Simulation summary

KCaPO4 (Pnma) by r2SCAN meta-GGA -> m_h* along b 2.0 m₀, hole effective mass along [001] 4.4 m₀, hole effective mass along the a axis 7.2 m₀